θ-Al2O3 (C2/m, no. 12), S on the O site, site 4i at 0.16 0 0.61 by DFT-HSE06 (remark: further charges may be stable) => E(+4/+2) - E_VBM 0.71 eV, E_CBM - E(+4/+2) 5.87 eV, E(+2/0) - E_VBM 1.29 eV, E_CBM - E(+2/0) 5.29 eV
TaLaO4 (Cmc21, no. 36), N on the O site, site 4a at 0 0.47 0.39 by DFT-HSE06 (remark: The perfect crystal gains by a distortion that a defect or a carrier set off in another calculation, so it is probably unstable at 0 K, and these numbers are for the undistorted form) => E(+3/+2) - E_VBM 1.23 eV, E_CBM - E(+3/+2) 3.73 eV